When tetragonal AlMn$_{4}$Nb$_{3}$ (#123) is calculated with r²SCAN, the plasma frequency is 3.01 eV, the rms Fermi velocity is 3.60 ×10⁵ m/s, the resistivity times mean free path is 21.8 ×10⁻¹⁶ Ω m², the lowest plasma frequency is 0.80 eV, the highest plasma frequency is 3.64 eV and the resistivity times mean free path along best axis is 15.0 ×10⁻¹⁶ Ω m².
We ran r²SCAN on rhombohedral Ag$_{2}$AlGa$_{4}$ (#166) and found that its plasma frequency is 7.57 eV, its rms Fermi velocity is 11.9 ×10⁵ m/s, its resistivity times mean free path is 10.8 ×10⁻¹⁶ Ω m², its lowest plasma frequency is 5.49 eV, its highest plasma frequency is 8.42 eV and its resistivity times mean free path along best axis is 9.04 ×10⁻¹⁶ Ω m².